La4YS7 (space group Cm)
functional: r²SCAN+rVV10
Y–S nearest-neighbor distance: 2.68 Å
La–S nearest-neighbor distance: 2.79 Å

rhombohedral RbCd<sub>4</sub>P<sub>3</sub> (space group R-3m)
functional: r²SCAN+rVV10
Cd–P nearest-neighbor distance: 2.56 Å
Rb–P nearest-neighbor distance: 3.46 Å

orthorhombic NbCoRh (space group Cmcm)
functional: DFT (r2SCAN)
Nb–Co nearest-neighbor distance: 2.54 Å
Co–Rh nearest-neighbor distance: 2.65 Å

orthorhombic NpTlSbO6 (space group Imma)
functional: DFT (r2SCAN)
Sb–O nearest-neighbor distance: 1.97 Å
Np–O nearest-neighbor distance: 2.04 Å
Tl–O nearest-neighbor distance: 2.66 Å

trigonal CsPuVI<sub>6</sub> (space group P312)
functional: r²SCAN+U+rVV10
V–I nearest-neighbor distance: 2.88 Å
Pu–I nearest-neighbor distance: 3.09 Å
Cs–I nearest-neighbor distance: 3.77 Å

Th5GeSb4 (space group I4/m)
functional: r²SCAN+rVV10
Th–Ge nearest-neighbor distance: 3.00 Å
Th–Sb nearest-neighbor distance: 3.16 Å

tetragonal Sc<sub>6</sub>InSn (space group P4/mmm)
functional: DFT (r2SCAN)
Sc–In nearest-neighbor distance: 3.19 Å
shortest Sc–Sc distance: 3.19 Å
Sc–Sn nearest-neighbor distance: 3.20 Å

rhombohedral Fr<sub>2</sub>NaAlF<sub>6</sub> (space group R-3m)
functional: DFT (r2SCAN)
Al–F nearest-neighbor distance: 1.82 Å
Na–F nearest-neighbor distance: 2.35 Å
Fr–F nearest-neighbor distance: 3.13 Å

monoclinic Ni<sub>3</sub>Sb<sub>2</sub>S<sub>2</sub> (space group C2/m)
functional: DFT (r2SCAN)
Ni–S nearest-neighbor distance: 2.18 Å
Ni–Sb nearest-neighbor distance: 2.57 Å

Ag2Au7Ga2 (space group Immm)
functional: DFT (r2SCAN)
Au–Ga nearest-neighbor distance: 2.65 Å
Ag–Au nearest-neighbor distance: 2.85 Å

tetragonal Ti<sub>2</sub>NiIrCu<sub>2</sub>Ga<sub>2</sub> (space group P-4m2)
functional: DFT (r2SCAN)
Cu–Ga nearest-neighbor distance: 2.54 Å
Ni–Ga nearest-neighbor distance: 2.54 Å
Ti–Cu nearest-neighbor distance: 2.58 Å
Ti–Ni nearest-neighbor distance: 2.58 Å
Ti–Ir nearest-neighbor distance: 2.61 Å

tetragonal LaFe<sub>2</sub>SiP (space group I4mm)
functional: DFT (r2SCAN)
Fe–P nearest-neighbor distance: 2.31 Å
Fe–Si nearest-neighbor distance: 2.34 Å
La–P nearest-neighbor distance: 3.15 Å

monoclinic SrZnTeO<sub>5</sub> (space group C2/c)
functional: DFT (r2SCAN)
Te–O nearest-neighbor distance: 1.91 Å
Zn–O nearest-neighbor distance: 1.93 Å
Sr–O nearest-neighbor distance: 2.52 Å

monoclinic Rb<sub>2</sub>SrZrSe<sub>4</sub> (space group P2/m)
functional: r²SCAN+rVV10
Zr–Se nearest-neighbor distance: 2.69 Å
Sr–Se nearest-neighbor distance: 3.03 Å
Rb–Se nearest-neighbor distance: 3.30 Å

tetragonal Rb<sub>2</sub>TlNpF<sub>8</sub> (space group I-4m2)
functional: DFT (r2SCAN)
Np–F nearest-neighbor distance: 2.19 Å
Tl–F nearest-neighbor distance: 2.81 Å
Rb–F nearest-neighbor distance: 2.82 Å

orthorhombic Y<sub>2</sub>Ni<sub>9</sub>Ga (space group Cmmm)
functional: DFT (r2SCAN)
shortest Ni–Ni distance: 2.41 Å
Ni–Ga nearest-neighbor distance: 2.43 Å
Y–Ni nearest-neighbor distance: 2.78 Å